C17H15AsO4 (P1)
functional: r2SCAN+D3(BJ)
calculated bandgap energy: 3.20 eV

VMnFeZn (F-43m)
functional: r2SCAN
remark: doubtful
calculated bandgap energy: 0.00 eV

ZnAg2SnS4 (I222)
functional: HSE06
calculated bandgap energy: 2.21 eV

Mg2CdZnTe4 (Cm), uniaxial strain ε = -0.5% along [001]
functional: GW (G0W0 from PBEsol)
calculated bandgap energy: 2.31 eV